DFT results

| compound | space group | functional | remark | E$_{f}$ [eV per atom] |
|---|---|---|---|---|
| Hf2N2O | Cmc21 | DFT-PBEsol | doubtful: it includes the strain energy of another functional's geometry | -1.99 |